When tetragonal Hf0.5Zr0.5O2:In,Ta (P42/nmc, 12.5% In and 12.5% Ta relative to all cations) (relaxed lattice parameters and positions (zero stress), one Hf12Zr12In4Ta4O64 SQS, no configurational averaging) is calculated with r²SCAN+rVV10 (remark: not checked against measurements; the tetragonal cell is distorted, and is tetragonal only on average), the ε_∞ (mean) is 4.92.
We ran r2SCAN on tetragonal (P42/nmc) ZrO2 (clamped to the polar phase's (101) plane at +2% biaxial strain, in its own lowest orientation) (remark: not checked against measurements) and found that its ε_∞ (mean) is 5.04.